Calculated properties

| Compound | Space group | Method | Remark | Formation energy per atom [eV per atom] |
|---|---|---|---|---|
| Co4RuNb | F-43m, no. 216 | MACE-MPA-0 (machine-learned potential) | - | -0.1 |
| Al3CuCo3 | R3m, no. 160 | SevenNet-0 (machine-learned potential) | - | -0.1 |
| Y3Sb2Te | P-3m1, no. 164 | OFR2 | - | -1.4 |
| Mg2Pb6TeSSe6 | I4mm, no. 107 | SevenNet-0 (machine-learned potential) | - | -0.7 |
| CuGe | P2_13, no. 198 | rMS-RPBEl | doubtful: it includes the strain energy of another functional's geometry | 0.2 |
| Y4SeTe2 | R-3m | r2SCAN+D3(BJ)-ATM | - | -1.5 |
| InBiF6 | R-3, no. 148 | DFT-LDA | doubtful: it includes the strain energy of another functional's geometry | -2.6 |
| InAlPd2Ta2 | P-4m2, no. 115 | DFT-LDA | - | -0.2 |
| GaAuSe2 | Ibam, no. 72 | DFT-LDA | doubtful: it includes the strain energy of another functional's geometry | -0.2 |
| C10H9IN2O | P-1 | rVV10 | - | -0.1 |
| HgCu2SiTe3S | Pc, no. 7 | r2SCAN meta-GGA | - | -0.2 |
| Sn2Ag2Sr | P4/nmm, no. 129 | r2SCAN+rVV10+SOC | - | -0.4 |
| lead thiosilicate | P2_1/m, no. 11 | WC | doubtful: it includes the strain energy of another functional's geometry | -0.6 |
| benzonitrile | Pc, no. 7 | rev-vdW-DF2 | doubtful: it includes the strain energy of another functional's geometry | 0.2 |
| ZnRb2GeSe4 | P4/nbm, no. 125 | r2SCAN meta-GGA | - | -1.0 |
| Mo2WGe2Si4 | C2/m, no. 12 | r2SCAN meta-GGA | - | -0.3 |